Computed values

cluster of 3 Mg atoms on the 2×1-reconstructed Si(100) surface with one H adsorbed on each dimer atom, most stable configuration found, no reaction with the surface / DFT (PBEsol) (remark: the same calculation in r2SCAN+rVV10 missed its lab check) / energy per atom relative to the bulk metal: 0.99 eV / binding energy per atom against free atoms (positive if bound): 0.72 eV